1. cubic GeMn3S4 [#221]: r²SCAN+rVV10 m*_DOS,e 0.67 m_e, lightest principal electron mass 0.21 m_e, maximum directional electron effective mass 0.21 m_e, energy separation to the next conduction band at the CBM 0.01 eV, density of states effective mass of holes m_dh 0.08 m_e, lowest hole effective mass in any crystal direction 0.09 m_e
2. monoclinic AcBiOS2 [#12]: r2SCAN m*_DOS,e 1.58 m_e, lightest principal electron mass 0.29 m_e, maximum directional electron effective mass 35.81 m_e, energy separation to the next conduction band at the CBM 0.11 eV, density of states effective mass of holes m_dh 3.51 m_e, lowest hole effective mass in any crystal direction 1.50 m_e